Simulation summary

In2BrCl (space group Pmmn, No. 59) (superlattice with 2/2 periodicity) was studied in LDA (remark: doubtful), where its m_h* (harmonic average over directions) equals 0.253 m₀.
Within r2SCAN, Sn3Pb3Se2Te4 (space group Pm) (remark: doubtful: the gap is so narrow that the bands may be inverted) is found to have a m_e* of 0.15 m₀.
ZrMnZn3Cu (space group R3m, No. 160) was studied in HSE06, where its magnetic moment per atom equals 0.34 μ_B/atom.
Fe2Pt3Co (space group P4/mmm) was studied in PBEsol, where its D(E) averaged from about 0.4 eV below to about 0.4 eV above E_F equals 0.934 states/eV per atom, its spin polarization around the Fermi energy equals -43.55 % and its maximum site-projected spin moment equals 2.899 Bohr magnetons.
Within MACE-MPA-0 (machine-learned potential), Pt2B (space group Pnnm) is found to have a bulk elastic modulus of 230 GPa.
Within LDA, Sc4Ir2CoNi (space group R-3m) (1 + 1 superlattice) is found to have a D(E) averaged from about 0.4 eV below to about 0.4 eV above E_F of 0.516 states/eV per atom.
Zr8MnNi (space group C2/m, No. 12) (superlattice with 2/2 periodicity) was studied in BEEF-vdW, where its D(E) averaged from about 0.4 eV below to about 0.4 eV above E_F equals 1.178 states/eV per atom.
Ti4IrCu (space group P4/mmm, No. 123) was studied in LDA, where its calculated VBM–CBM gap equals 0.00 eV.
HfZrIn6 (space group I4mm, No. 107) (superlattice with 1/1 periodicity) was studied in PET-OMat-S (machine-learned potential), where its formation energy per atom equals -0.15 eV/atom.
SrCuGaN (space group P4/nmm, No. 129) was studied in HSE06, where its D(E) averaged from about 0.4 eV below to about 0.4 eV above E_F equals 0.239 states/eV per atom.
Within r2SCAN, Ti2HfTaC2N2 (space group Cm, No. 8) (superlattice with 1/1 periodicity) is found to have a D(E) averaged from about 0.4 eV below to about 0.4 eV above E_F of 0.344 states/eV per atom.
Within PBEsol, Ti2CoRhCu2 (space group Amm2, No. 38) (superlattice with 1/1 periodicity) is found to have an average volume per atom of 12.9 Å³/atom.
HfTaCr4 (space group F-43m, No. 216) was studied in MACE-MPA-0 (machine-learned potential), where its formation energy per atom equals -0.12 eV/atom.
Within SOGGA, Mg4La6GaSn (space group Cmmm, No. 65) (superlattice with 1/1 periodicity) is found to have a D(E) averaged from about 0.4 eV below to about 0.4 eV above E_F of 0.871 states/eV per atom.
Within PET-OMat-S (machine-learned potential), Nb4P2BN (space group P-3m1, No. 164) (superlattice with 1/1 periodicity) is found to have a Hill-averaged shear modulus G_H of 102.6 GPa, a Hill Young's modulus E_H of 262.8 GPa, a highest zone-center phonon frequency of the computed cell of 606.4 cm⁻¹, a ν_H of 0.281, a longitudinal wave speed c_L in a polycrystal of 7.033 km/s and a transverse wave speed c_T in a polycrystalline solid of 3.881 km/s.
Within MACE-MPA-0 (machine-learned potential), NbPt3 (space group I4/mmm, No. 139) is found to have a Hill-averaged shear modulus G_H of 114.7 GPa, a Hill Young's modulus E_H of 302.1 GPa, an elastic tensor component C11 of 383.4 GPa, an elastic tensor component C12 of 228.9 GPa, an elastic tensor component C13 of 213.7 GPa and an elastic tensor component C33 of 389.5 GPa.